reaction Ru(hfac)2(CO)2* → Ru(hfac)(CO)2* + hfac* on Ru(0001) precovered with 5.0 O per nm², 1.59 nm² cell, hfac: hexafluoroacetylacetonate by r²SCAN+rVV10//rev-vdW-DF2 (remark: the same calculation in rev-vdW-DF2 missed its lab check on clean surfaces' barriers; the barrier may be too high, as the path starts above the reactants' lowest state; any barrier to entering the layer is left out; DFT didn't follow the whole path) → transition-state energy referenced to the vapour-phase reactant -1.93 eV
the reaction Rh(CH2CHCH2)3* → Rh(CH2CHCH2)2(CH2CHCH)* + H* on Rh(100) by r²SCAN+rVV10//rev-vdW-DF2 (remark: the same calculation in rev-vdW-DF2 missed its lab check; it probably has a faster way to split) → transition-state energy referenced to the vapour-phase reactant -4.70 eV
the reaction CH3CH2OH* → CH3CH2O* + H* on Mo(110) precovered with 10.7 CO per nm², 1.12 nm² cell by optB88-vdW//rev-vdW-DF2 (remark: the same calculation in rev-vdW-DF2 missed its lab check on clean surfaces' barriers; any barrier to entering the layer is left out) → transition-state energy referenced to the vapour-phase reactant 0.04 eV
Ir(CH$_{2}$CHCH$_{2}$)(CO)$_{3}$* dissociation to Ir(CH$_{2}$CHCH)(CO)$_{3}$* + H* at the (111) surface of iridium by rev-vdW-DF2 (remark: this method missed its lab check; the barrier may be far too high, as the path may not begin at the reactant's lowest pose; it probably has a faster way to split) → transition-state energy referenced to the vapour-phase reactant -3.26 eV